1. Pb₄SeS₃ (Pm-3m, no. 221), (001) biaxial strain, ε = +1.2%: DFT-PBE frequency of the lowest Γ-point optical mode (negative values denote imaginary frequencies) -51.96 cm-1
2. stannous oxide, nanosheet, biaxial strain ε_∥ = +0.5%: DFT-PBE (remark: doubtful: the differences between the cells may be largely numerical noise or rounding) frequency of the lowest Γ-point optical mode (negative values denote imaginary frequencies) 87.37 cm-1
3. alpha-cristobalite silicon dioxide (P4₁2₁2, no. 92), at p = 6 GPa: r2SCAN+rVV10 frequency of the lowest Γ-point optical mode (negative values denote imaginary frequencies) 91.64 cm-1
4. half-Heusler NiTiSb, lattice parameters set to NiMnSb values: AM05 frequency of the lowest Γ-point optical mode (negative values denote imaginary frequencies) 226.5 cm-1
5. GaAlP₂ (P-4m2, no. 115): DFT-PBE frequency of the lowest Γ-point optical mode (negative values denote imaginary frequencies) 122.7 cm-1, direction-averaged optical dielectric constant 9.345, direction-averaged n(0) 3.057
6. HZO (P-4m2, no. 115), ε_[110] = +1.6%, uniaxial: DFT-PBEsol frequency of the lowest Γ-point optical mode (negative values denote imaginary frequencies) 77.59 cm-1, direction-averaged optical dielectric constant 5.374, direction-averaged n(0) 2.318
7. Nb3TaO8 (Cmmm): PET-OMat-S (machine-learned potential) frequency of the lowest Γ-point optical mode (negative values denote imaginary frequencies) 33.15 cm-1
8. Al₂SbAs (P-4m2, no. 115): DFT-PBE frequency of the lowest Γ-point optical mode (negative values denote imaginary frequencies) 79.22 cm-1
9. Ti₂NbMoC₄ (P2/m, no. 10): PET-MAD-S 1.6 (machine-learned potential) frequency of the lowest Γ-point optical mode (negative values denote imaginary frequencies) 63.31 cm-1
10. CaCd₂ (I4/mmm, no. 139): PET-OMat-S (machine-learned potential) (remark: doubtful: it relaxed to a cell whose proportions differ from the given one's by over 8%) frequency of the lowest Γ-point optical mode (negative values denote imaginary frequencies) 82.70 cm-1
11. ZnAl₂ (P-3m1, no. 164), (0001) biaxial strain, ε = -1%: PET-OMAD-S (machine-learned potential) frequency of the lowest Γ-point optical mode (negative values denote imaginary frequencies) 103.3 cm-1
12. Mg₃SeTe₂ (P3m1, no. 156): DFT-PBEsol frequency of the lowest Γ-point optical mode (negative values denote imaginary frequencies) 22.85 cm-1
13. ZrHf₂SSe₅ (P3m1, no. 156): r2SCAN+rVV10 frequency of the lowest Γ-point optical mode (negative values denote imaginary frequencies) 18.27 cm-1
14. FeTeS (Pmn2₁, no. 31), shear strain of +4.5% between the [001] and [100] directions: DFT-PBE frequency of the lowest Γ-point optical mode (negative values denote imaginary frequencies) 122.0 cm-1
15. fluorite-type Al₂Au: DFT-PBEsol frequency of the lowest Γ-point optical mode (negative values denote imaginary frequencies) 228.9 cm-1
16. Al₄P₂AsSb (Pmm2, no. 25), ε_[001] = +3%, uniaxial: GFN1-xTB (tight binding) frequency of the lowest Γ-point optical mode (negative values denote imaginary frequencies) 38.89 cm-1
17. TaZn₂ (Fd-3m, no. 227): PET-MAD-S 1.6 (machine-learned potential) frequency of the lowest Γ-point optical mode (negative values denote imaginary frequencies) 106.7 cm-1
18. AgCuAl₄ (I422, no. 97): MACE-MPA-0 (machine-learned potential) frequency of the lowest Γ-point optical mode (negative values denote imaginary frequencies) 96.03 cm-1
19. Cu2O (Pn-3m), +1.5% uniaxial strain along [001], other dimensions held: PBE+D3(BJ) frequency of the lowest Γ-point optical mode (negative values denote imaginary frequencies) 65.10 cm-1
20. Hf₄CO₃ (Pmmm, no. 47): MACE-MPA-0 (machine-learned potential) frequency of the lowest Γ-point optical mode (negative values denote imaginary frequencies) -103.5 cm-1
21. NbRuCoNi (Pmmm, no. 47): PET-OMat-S (machine-learned potential) frequency of the lowest Γ-point optical mode (negative values denote imaginary frequencies) 161.8 cm-1
22. CSi₃O₈ (C2, no. 5): MACE-MPA-0+D3(BJ) (machine-learned potential) frequency of the lowest Γ-point optical mode (negative values denote imaginary frequencies) 74.20 cm-1
23. GeSi₃ (Imm2, no. 44), (010) biaxial strain, ε = +1.5%: DFT-r2SCAN frequency of the lowest Γ-point optical mode (negative values denote imaginary frequencies) 90.34 cm-1
24. ScInO₃ (P6₃/mmc, no. 194): DFT-PBEsol frequency of the lowest Γ-point optical mode (negative values denote imaginary frequencies) 69.32 cm-1, direction-averaged optical dielectric constant 4.680, direction-averaged n(0) 2.163, birefringence Δn (n_e − n_o) -0.014
25. Sc3BSn (Pm-3m), -1% uniaxial strain along [111]: DFT-PBEsol frequency of the lowest Γ-point optical mode (negative values denote imaginary frequencies) 127.0 cm-1
26. B₄P₂AsSb (Cm, no. 8): PET-MAD-S 1.6 (machine-learned potential) frequency of the lowest Γ-point optical mode (negative values denote imaginary frequencies) 135.7 cm-1
27. HfZrSi2O8 (I-4m2): DFT-PBEsol frequency of the lowest Γ-point optical mode (negative values denote imaginary frequencies) 132.3 cm-1
28. CdHgSSe (R3m, no. 160), under uniaxial strain of +2.4% in the [0001] direction, other dimensions fixed: PET-OMAD-S (machine-learned potential) frequency of the lowest Γ-point optical mode (negative values denote imaginary frequencies) 27.75 cm-1
29. Sc₄InAlN₆ (Cm, no. 8): PET-OMAD-S (machine-learned potential) frequency of the lowest Γ-point optical mode (negative values denote imaginary frequencies) 133.7 cm-1
30. Ca₂MnFeSi₂ (P-4m2, no. 115): SevenNet-0 (machine-learned potential) frequency of the lowest Γ-point optical mode (negative values denote imaginary frequencies) 135.5 cm-1
31. In₃GaSe₄ (P3m1, no. 156): MACE-MPA-0+D3(BJ) (machine-learned potential) frequency of the lowest Γ-point optical mode (negative values denote imaginary frequencies) 17.42 cm-1
32. Sb2SSeTe (R3m), -0.75% biaxial strain in the (0001) plane: MACE-MPA-0+D3(BJ) (machine-learned potential) frequency of the lowest Γ-point optical mode (negative values denote imaginary frequencies) 58.59 cm-1